Q: What does r²SCAN + SOC give for Mg6Sn2Si (space group Immm) (remark: The undoped crystal's own electrons and holes change the coefficient by 10 μV/K or more up to 10¹⁸ per cm³ at 300 K, up to 10¹⁹ at 600 K and up to 10²⁰ at 900 K, and the second set's often at heavier doping and lower temperature too. Those values, of which some even have their sign reversed, hang on the gap, and on giving electrons and holes the same relaxation time. r2SCAN usually makes a gap too narrow. HSE06 gives these bands a gap of 0.26 eV)?
A: The intrinsic electrical conductivity in the c direction divided by the relaxation time at 300 K is 0.017 ×10¹⁸ per Ω m s, the intrinsic electrical conductivity in the c direction divided by the relaxation time at 600 K is 0.69 ×10¹⁸ per Ω m s and the intrinsic electrical conductivity in the c direction divided by the relaxation time at 900 K is 3.3 ×10¹⁸ per Ω m s.